When CuHg intermetallic (space group Pm-3m) is calculated with r2SCAN+rVV10, from the Fermi surface, the mean plasma frequency is 9.30 eV.

When HfMn2FeCo4 intermetallic (space group P4/mmm) is calculated with r²SCAN, the volume is 12.6 Å³ per atom.

We ran r²SCAN on the barium osmium iridium boride BaOsIrB2 (space group Cccm) and found that its density is 9.91 g/cm³, its energy above competing phases is 1 meV/atom, its cohesive energy is 6.37 eV/atom and its states at Fermi level is 0.47 per eV per atom.

We ran PBEsol on Co3IrGa4 intermetallic (space group Im-3m) and found that its volume is 12.2 Å³ per atom.